SevenNet-0 (machine-learned potential) predicts that a nanosheet of chromium(III) chloride (CrCl3) has a formation energy of -1.25 eV per atom.

PBE+U predicts that Ag2CoMn3O8 (R3m, no. 160) has a formation energy of -1.42 eV per atom.

DFT (r2SCAN) gives InGa4As2Sb3 (R3m) (remark: doubtful: it includes the strain energy of another functional's geometry) a formation energy of -0.29 eV per atom.

rSCAN gives Ti3InN4 (Pm-3m) (remark: doubtful: it includes the strain energy of another functional's geometry) a formation energy of -1.22 eV per atom.

DFT (LDA) gives Ta2W2Se7Te (P3m1, no. 156) (remark: doubtful: it includes the strain energy of another functional's geometry) a formation energy of -0.64 eV per atom.

PBE+U predicts that Rb2LiCrF6 (Fm-3m, no. 225) has a formation energy of -3.13 eV per atom.

rev-vdW-DF2 gives SnRuN2 (R3m, no. 160) a formation energy of 0.36 eV per atom.

DFT (PBE) predicts that BaSi6N8 (Imm2) (remark: doubtful: it includes the strain energy of another functional's geometry) has a formation energy of -1.04 eV per atom.

DFT (PBE) predicts that Pb2ZrHfO6 (P4mm, no. 99) has a formation energy of -2.57 eV per atom.

MACE-MPA-0+D3(BJ) (machine-learned potential) gives half-Heusler TiNiSi a formation energy of -0.74 eV per atom.

PBE+U predicts that Co2SO4F2 (C2/c) has a formation energy of -1.84 eV per atom.

SevenNet-0 (machine-learned potential) predicts that Pb2TiZrO6 (P4mm, no. 99) has a formation energy of -2.39 eV per atom.